YCo2B2 (yttrium cobalt boride) (I4/mmm), (103)-oriented surface, non-spin-polarized by r²SCAN -> surface energy 2.23 J/m²